| Formula | Case | Method | Remark | Stable charge state throughout the Ge band gap [e] |
|---|---|---|---|---|
| vacant O site near the junction of GeO<sub>2</sub> with the (001) surface of Ge | 2-coordinated site (all Ge) in amorphous GeO<sub>2</sub>, 0.4 Å away from interface 1 | HSE | one site in one model; shallow levels aren't counted | 0.00 |